formula	symmetry	system	functional	remark	result
bare W(110) slab	-	C atom (in C6H6N; bonded to N and 2 C, and to W of the surface) of the adsorbed product of the step aniline → NHPh* + H* (aniline dissociates at a bond to H), coverage = 0.88/nm2	PBEsol ΔSCF on r2SCAN+rVV10 geometries	its lab check passed, but had no case like this; the product may have lower forms	core-level C 1s binding energy (from the Fermi level, calibrated to one measured line) 285.49 eV
gas-phase reaction Pt(MeCp)(CH3)3 → Pt(CH3)2 + cyclo[C(CH3)CHCH(CH3)CHCH]	-	-	r2SCAN+rVV10//PBE0-D3(BJ)	the same calculation in ωB97M-V missed its lab check on main-group barriers	activation enthalpy at 298 K (one step) 192.4 kJ/mol
diamond cubic Si	No. 227	(H$_\text{i}$–C$_\text{i}$) defect complex, charge 0, spin 1/2, about C1 symmetry, nucleus: Si with 4 Si at 2.37 to 2.44 Å, 3.34 Å from the atom with the most spin	DD-PBE0 on HSE06 geometries	-	net spin on the atom (in its Voronoi cell) 0.040 electrons
H$_{3}$O⁺-assisted aqueous reaction of HF with the low-k SiOCH model cluster Si(OH)$_{3}$-CH$_{3}$ that breaks the Si–C bond	-	explicit solvation by 3 extra waters, 1 molar etchant in preassociated form, associative channel	ωB97M-V/SMD//B3LYP-D4	this method missed its lab check	Gibbs energy of the reactant complex relative to the separated reactants (25 °C) 22.4 kJ/mol; Gibbs energy of the first transition state relative to the separated reactants (Si-F forms and 3 H transfers, 25 °C) 64.7 kJ/mol; Gibbs energy of the intermediate relative to the separated reactants (adduct, 25 °C) 16.8 kJ/mol; Gibbs energy of the second transition state relative to the separated reactants (Si-C breaks and 2 H transfers, 25 °C) 157.7 kJ/mol; Gibbs energy of the product complex relative to the separated reactants (25 °C) -89.0 kJ/mol